With r2SCAN+rVV10, we obtain for a tetragonal ScVO₄(101)/tetragonal BaAu₂O₄(112) junction a work of separation of 1.30 J m⁻² and an interface dipole potential step ΔV of -0.62 eV.
Calculations on a SiO₂(101) (I4̄2d)/orthorhombic AlTaO₄(010) junction with r2SCAN+rVV10 yield a work of separation of 1.30 J m⁻² and an interface dipole potential step ΔV of 1.12 eV.
With r2SCAN with spin–orbit coupling, we obtain for electrons as charge carriers in Ga1 In1 O7 Zn4 [No. 194] a thermopower S with 1e+20 carriers/cm³ at 300 K of -34 μV/K.
Calculations on electrons as charge carriers in Ge3 Ru2 [No. 60] with HSE06 yield a thermopower S with 1e+18 carriers/cm³ at 600 K of -732 μV/K, a thermopower S with 1e+19 carriers/cm³ at 600 K of -538 μV/K, a thermopower S with 1e+20 carriers/cm³ at 600 K of -341 μV/K and a thermopower S with 1e+21 carriers/cm³ at 600 K of -157 μV/K.
Calculations on Hg2 Rb1 [No. 74] with r2SCAN yield a magnitude of the Hg quadrupole coupling constant of 53.9 MHz and a highest NQR transition frequency for Hg of 27.2 MHz.
With r2SCAN, we obtain for Fe₅Si₃ deposited on Si(111) an interface energy of 1.09 J m⁻².
Calculations on a substitutional vanadium impurity at the molybdenum site in MoO₃ (molybdic oxide) [No. 33] with r2SCAN with HSE06 band edges yield a charge-state transition level (2+/3+) referenced to the VBM of 1.35 eV and a charge-state transition level (2+/3+) under the CBM of 1.72 eV.
With r2SCAN, we obtain for Fe1 Ge1 Ta1 [No. 129] a maximum magnon propagation speed of 19 km/s and a minimum magnon velocity v_min of 14 km/s.